DFT results

r2SCAN+rVV10 gives a surface F atom (bonded to 2 Hf; 0.2 Å below the adsorbate-free surface's top heavy atom; one of 3 alike) beside intact adsorbed SiH(NMe2)3 on fluorinated monoclinic HfO2(-111) with a surface F density of 18.3 × 10¹⁴ cm⁻² (at a coverage of 0.76/nm²) (remark: the surface is metastable, as it has a lower form; a bond of the surface opens) a bonded F–Hf distance of 2.14 Å.